Computed values

According to PET-OMat-S (machine-learned potential), SrPdFeAs2 (F222) has a formation enthalpy of -0.58 eV atom⁻¹.